zinc-blende HgSe, (110) surface, slab thickness = 6.6 Å | GGA-PBEsol | average distance from each atom to its closest neighbor: 2.610 angstrom | slab thickness d between the centres of the outermost atoms: 4.686 angstrom | minimum interatomic distance: 2.595 angstrom
Ga₂AlPAs₂ (space group I4̄m2), (100) surface, slab thickness = 4.0 Å | GGA-PBE | computed electronic band gap: 1.69 eV